DFT results

| crystal | space group | case | theory | remark | calculated bandgap energy [eV] | measured |
|---|---|---|---|---|---|---|
| claudetite (As2O3) | P21/c | on the r2SCAN+rVV10 structure | r²SCAN0 | - | 6.01 | band gap = 4.0 eV (monoclinic) |
| MgSe4SnSr | Fdd2 | - | r²SCAN+rVV10, corrected for spin-orbit coupling | - | 2.31 | MgSe4SnSr (orthorhombic): band gap = 1.8 eV |
| rock-salt SrO | Fm-3m | - | r²SCAN+D3 | - | 3.79 | band gap = 5.8 eV |
| perovskite CrO3Sm | - | - | r²SCAN0 | 4f levels left out | 5.97 | - |